Within DFT (r2SCAN), Ge1 Pt2 Sc1 (space group Cmcm) is found to have an average DOS within approximately ±0.2 eV of the Fermi level of 0.265 states/eV per atom.

Within DFT (PBEsol), HfTiCoIn (space group P4mm) (-2% uniaxial strain along [110]) is found to have an average DOS within approximately ±0.2 eV of the Fermi level of 1.156 states/eV per atom, an average band velocity magnitude at E_F of 2.039 10⁵ m/s, an electron spin polarization in an energy window around E_F of 5.18 %, a maximum local spin moment of 0.616 μ_B, an energy difference ΔE with respect to the unstrained lattice of 1.722 meV per atom and a uniaxial stress (tension positive) of -1.599 GPa.

Co1 Ir1 La1 O6 (space group P312) (at 8 GPa) was studied in DFT (r2SCAN), where its average DOS within approximately ±0.2 eV of the Fermi level equals 0.165 states/eV per atom, its electron spin polarization in an energy window around E_F equals 3.04 % and its maximum local spin moment equals 1.337 μ_B.

Within DFT (r2SCAN), Fe2 Mn3 Pt1 (space group P3m1) (remark: not the ground state) is found to have an average DOS within approximately ±0.2 eV of the Fermi level of 0.857 states/eV per atom, an electron spin polarization in an energy window around E_F of -60.87 % and a maximum local spin moment of 3.874 μ_B.

Within hybrid DFT (HSE06), Al1 Ir1 Zr1 (space group P-62m) is found to have an average DOS within approximately ±0.2 eV of the Fermi level of 0.427 states/eV per atom.

Ag1 Cu3 Ru2 (space group Amm2) (+3% uniaxial strain along [001]) was studied in rMS-RPBEl, where its average DOS within approximately ±0.2 eV of the Fermi level equals 1.120 states/eV per atom.

Cu1 Mo1 Pd1 Pt1 (space group F-43m) (on the lattice of CoPtPdCu) was studied in TASK, where its average DOS within approximately ±0.2 eV of the Fermi level equals 0.916 states/eV per atom and its average band velocity magnitude at E_F equals 2.783 10⁵ m/s.

Within hybrid DFT (HSE06), MoPt3 (space group P63/mmc) (on the lattice of MoNi3) is found to have an average DOS within approximately ±0.2 eV of the Fermi level of 0.422 states/eV per atom.

Y2ZrIr3 (space group P4/mmm) was studied in DFT (PBEsol), where its average DOS within approximately ±0.2 eV of the Fermi level equals 0.485 states/eV per atom.

Ag3 Au2 Sc2 (space group C2/m) was studied in DFT (r2SCAN), where its average DOS within approximately ±0.2 eV of the Fermi level equals 0.330 states/eV per atom.

Within hybrid DFT (HSE06), C1 Ga1 Ti2 (space group R3m) (+1% uniaxial strain along [1-100]) is found to have an average DOS within approximately ±0.2 eV of the Fermi level of 0.219 states/eV per atom, an average band velocity magnitude at E_F of 6.068 10⁵ m/s, an energy difference ΔE with respect to the unstrained lattice of 1.311 meV per atom and a uniaxial stress (tension positive) of 3.095 GPa.

Within SCAN, In1 Pd7 (space group I4/mmm) is found to have an average DOS within approximately ±0.2 eV of the Fermi level of 1.203 states/eV per atom.

Within DFT (PBEsol), Cr5 Ti1 Tl2 (space group P-4m2) is found to have an average DOS within approximately ±0.2 eV of the Fermi level of 0.732 states/eV per atom.

Ta1 W5 Zr4 (space group P4/mmm) was studied in hybrid DFT (HSE06), where its average DOS within approximately ±0.2 eV of the Fermi level equals 1.141 states/eV per atom, its Voigt–Reuss–Hill shear modulus equals 42.83 GPa, its Young's modulus (Voigt–Reuss–Hill average) equals 119.1 GPa, its elastic stiffness coefficient c11 equals 230.8 GPa, its elastic stiffness coefficient c12 equals 171.8 GPa and its elastic stiffness coefficient c13 equals 151.9 GPa.

Within hybrid DFT (HSE06), Nb4Pt5Pd (space group P4/mmm) is found to have an average DOS within approximately ±0.2 eV of the Fermi level of 0.469 states/eV per atom.

Pt3 Ta1 (space group Fm-3m) was studied in hybrid DFT (HSE06), where its average DOS within approximately ±0.2 eV of the Fermi level equals 0.674 states/eV per atom, its average band velocity magnitude at E_F equals 5.207 10⁵ m/s, its elastic stiffness coefficient c11 equals 157.6 GPa, its elastic stiffness coefficient c12 equals 329.2 GPa and its elastic stiffness coefficient c44 equals 149.5 GPa.

Within BEEF-vdW, Rh5 Ti2 Zn1 (space group I4/mmm) is found to have an average DOS within approximately ±0.2 eV of the Fermi level of 0.686 states/eV per atom.

Within DFT-LDA, Cd2 In1 Sc3 (space group P4/mmm) is found to have an average DOS within approximately ±0.2 eV of the Fermi level of 1.042 states/eV per atom.

Fe1 Ni2 Ti1 (space group I4/mmm) was studied in WC, where its average DOS within approximately ±0.2 eV of the Fermi level equals 0.617 states/eV per atom, its average band velocity magnitude at E_F equals 3.505 10⁵ m/s, its electron spin polarization in an energy window around E_F equals -49.15 % and its maximum local spin moment equals 2.125 μ_B.

Within TM, MgZr2Mo (space group P4/mmm) is found to have an average DOS within approximately ±0.2 eV of the Fermi level of 0.949 states/eV per atom and an average band velocity magnitude at E_F of 3.285 10⁵ m/s.

Within r2SCAN+rVV10+SOC, Au4 Ti1 (space group I4/m) (-2% biaxial strain in the (001) plane) (remark: doubtful: the average over energy may be far from the value at the Fermi level itself, and can even change the other way) is found to have an average DOS within approximately ±0.2 eV of the Fermi level of 0.558 states/eV per atom.

Within DFT (r2SCAN), Al2 Ni1 Pt4 Ru3 (space group Amm2) is found to have an average DOS within approximately ±0.2 eV of the Fermi level of 0.969 states/eV per atom.

Ge1 Ru3 (space group Fm-3m) was studied in HSE03, where its average DOS within approximately ±0.2 eV of the Fermi level equals 0.472 states/eV per atom, its electron spin polarization in an energy window around E_F equals 68.90 % and its maximum local spin moment equals 2.164 μ_B.

Cu2 Fe3 Ir3 (space group Cmmm) (-1.2% biaxial strain in the (001) plane) was studied in DFT (r2SCAN), where its average DOS within approximately ±0.2 eV of the Fermi level equals 0.686 states/eV per atom, its electron spin polarization in an energy window around E_F equals -10.80 % and its maximum local spin moment equals 3.024 μ_B.